| Crystal | System | Method | Substitution energy [eV] |
|---|---|---|---|
| stannite-type Cu₂GeSe₄Zn | Co incorporated on the Cu sublattice, 1 in every 8 substituted | GGA-PBEsol | 0.8 |